Simulation summary

When the rutile NbO2(1 0 0) surface is calculated with r2SCAN+rVV10, the surface energy γ is 1.47 J/m^2.

We ran DFT (r2SCAN) on the tetragonal P2Zn3(1 0 1) surface and found that its surface energy γ is 0.43 J/m^2.

We ran DFT (r2SCAN) on the Cu2MgSn(11-21) surface (P6_3/mmc, #194) and found that its surface energy γ is 0.86 J/m^2.

We ran r2SCAN+rVV10 on the C15 TaV2(3 3 1) surface (Fd-3m, #227) and found that its surface energy γ is 3.29 J/m^2.

When the (110) surface of CsSrAsSe4 (Pnma) is calculated with r2SCAN+rVV10, the surface energy γ is 0.28 J/m^2.

When the N6Si2Ti3(0001) surface (P-3m1, #164) is calculated with DFT (r2SCAN), the surface energy γ is 0.03 J/m^2.

We ran DFT (r2SCAN) on the (0 0 1) face of luberoite (Pt5Se4) and found that its surface energy γ is 0.54 J/m^2.

We ran r2SCAN+rVV10 on the CdHgK2Sb2(11-23) surface (P-6m2, #187) and found that its surface energy γ is 0.50 J/m^2.

We ran DFT (r2SCAN) on the GeTe2(1 0 0) surface (I-42d, #122) and found that its surface energy γ is 0.30 J/m^2.

We ran DFT (r2SCAN) on the C3Ta2Y(01-12) surface (P-3m1, #164) and found that its surface energy γ is 1.41 J/m^2.

We ran DFT (r2SCAN) on the Er4GaPt3(0 0 1) surface (Pmm2, #25) and found that its surface energy γ is 1.06 J/m^2.

When the AsS3Tl3(21-31) surface (R3m, #160) is calculated with r2SCAN+rVV10, the surface energy γ is 0.37 J/m^2.

When the AsGaSi4(0 1 4) surface (P2_12_12_1, #19) is calculated with DFT (r2SCAN), the surface energy γ is 1.14 J/m^2.

When the NSn2Th(0 0 1) surface (P4/nmm, #129) is calculated with r2SCAN+rVV10, the surface energy γ is 0.37 J/m^2.

When the BaOSr3Te3(1 1 2) surface (P4/nmm, #129) is calculated with DFT (r2SCAN) (remark: perhaps lowered by a distortion), the surface energy γ is 0.43 J/m^2.

We ran DFT (r2SCAN) on the AsCd2InS2(1 1 0) surface (Cmc2_1, #36) and found that its surface energy γ is 0.41 J/m^2.

We ran r2SCAN+rVV10 on the As5HfTa4(1 1 2) surface (I4_1, #80) and found that its surface energy γ is 2.09 J/m^2.

We ran DFT (r2SCAN) on the GeISbSn4(0 1 1) surface (F222, #22) and found that its surface energy γ is 0.24 J/m^2.

When the AlCsO2(1 0 0) surface (P2/m, #10) is calculated with DFT (r2SCAN), the surface energy γ is 0.57 J/m^2.

We ran r2SCAN+rVV10 on the ordered In0.5Ga0.5S(1 0 0) surface (Pnma, #62) and found that its surface energy γ is 0.66 J/m^2.

We ran DFT (r2SCAN) on the (210) surface of MgZrRhGa (F-43m) and found that its surface energy γ is 1.52 J/m^2.

We ran DFT (r2SCAN) on the Mg2O3Ti(-2 1 3) surface (P-1, #2) and found that its surface energy γ is 1.20 J/m^2.

We ran DFT-PBEsol on the Ir2Sb3(10-10) surface (P6_3/mmc, #194) and found that its surface energy γ is 0.71 J/m^2.

When the Hf2N4Zr(1 0 0) surface (Fd-3m, #227) is calculated with DFT (r2SCAN) (remark: may be polar), the surface energy γ is 2.31 J/m^2.

We ran r2SCAN+rVV10 on the CsLiTe3Y(1 3 0) surface (Cmcm, #63) and found that its surface energy γ is 0.27 J/m^2.

We ran DFT (r2SCAN) on the Be10N2O7(11-20) surface (P3m1, #156) and found that its surface energy γ is 1.64 J/m^2.

We ran DFT (r2SCAN) on the (10-12) surface of WC-type HfS (P-6m2) and found that its surface energy γ is 1.74 J/m^2.

When the ordered In2.5Ga0.5Pb2(1 0 2) surface (P4/m, #83) is calculated with DFT (r2SCAN) (remark: perhaps lowered by a distortion), the surface energy γ is 0.35 J/m^2.

We ran r2SCAN+rVV10 on the In3Se7W2(10-13) surface (P-6, #174) (remark: may be polar) and found that its surface energy γ is 0.72 J/m^2.

When the Mg2O4Pd(0 1 0) surface (Cmmm, #65) is calculated with r2SCAN+rVV10, the surface energy γ is 1.47 J/m^2.

We ran DFT (r2SCAN) on the BSc2SeSi(10-12) surface (P6_3/mmc, #194) and found that its surface energy γ is 1.20 J/m^2.

When the β-GeTa3(2 1 0) surface is calculated with DFT-PBEsol, the surface energy γ is 2.59 J/m^2.